Simulation summary

* KBiS2 (space group R-3m): r2SCAN+rVV10 density ρ 4.84 g/cm^3, energy above the lowest-energy combination of other phases -74 meV/atom, cohesive energy per atom 3.36 eV per atom
* CsNdTe₂ (space group R-3m, no. 166): DFT-r2SCAN density ρ 5.24 g/cm^3, energy above the lowest-energy combination of other phases -93 meV/atom
* Gd₇Cu₁₆TaO₃₂ (space group P1, no. 1): r2SCAN+U density ρ 7.41 g/cm^3, energy above the lowest-energy combination of other phases 62 meV/atom
* OsIr (space group P4/mmm, no. 123): DFT-r2SCAN density ρ 22.52 g/cm^3, energy above the lowest-energy combination of other phases 64 meV/atom, cohesive energy per atom 7.57 eV per atom, density of states at the Fermi level 0.76 per eV per atom
* Mg₃AsN (space group P6₃/mmc, no. 194): r2SCAN+rVV10 density ρ 3.56 g/cm^3, energy above the lowest-energy combination of other phases 46 meV/atom, cohesive energy per atom 3.53 eV per atom
* Co3Ge2Sb (space group P6/mmm): DFT-r2SCAN density ρ 8.62 g/cm^3, energy above the lowest-energy combination of other phases 12 meV/atom, cohesive energy per atom 4.17 eV per atom, density of states at the Fermi level 0.30 per eV per atom
* ZnAl₂GeN₄ (space group I-42m, no. 121): DFT-r2SCAN density ρ 4.74 g/cm^3, energy above the lowest-energy combination of other phases 9 meV/atom, cohesive energy per atom 4.94 eV per atom
* Sc₂Tc₃Si (space group P6₃/mmc, no. 194): DFT-r2SCAN density ρ 6.98 g/cm^3, cohesive energy per atom 5.77 eV per atom, density of states at the Fermi level 0.60 per eV per atom
* CaCdO₂ (space group R-3m, no. 166): DFT-r2SCAN density ρ 5.75 g/cm^3, energy above the lowest-energy combination of other phases 1 meV/atom, cohesive energy per atom 4.46 eV per atom
* LiMgCd₃InO₆ (space group Fdd2, no. 43): DFT-r2SCAN density ρ 6.79 g/cm^3, energy above the lowest-energy combination of other phases 50 meV/atom, cohesive energy per atom 3.87 eV per atom
* SiC (silicon carbide) (space group P4₂/mnm, no. 136): DFT-r2SCAN density ρ 3.09 g/cm^3, energy above the lowest-energy combination of other phases 84 meV/atom, cohesive energy per atom 6.36 eV per atom; vs measured: SiC (phase not stated): density = 3.21 g/cm³ (pore-free), cohesive energy = 6.34 eV per atom (bulk 3D crystal)
* Ba₂SrH₄Cl₂ (space group I4/mmm, no. 139): DFT-r2SCAN density ρ 3.81 g/cm^3, energy above the lowest-energy combination of other phases 13 meV/atom, cohesive energy per atom 3.42 eV per atom